1. AgScO₂(0001)/cubic ZrO₂(111) junction: r2SCAN+rVV10 with HSE06 band edges valence band discontinuity ΔEv (positive if higher in AgScO₂) 3.87 eV, conduction band discontinuity ΔEc (positive if higher in AgScO₂) 2.39 eV
2. P63/mmc Nb2GaC(0001) on R-3m Ti8C5(0001): r2SCAN+rVV10 ideal work of separation (W_sep) 6.05 J/m2, shortest interatomic distance across the interface 2.19 Å, interfacial contact potential -0.0805 eV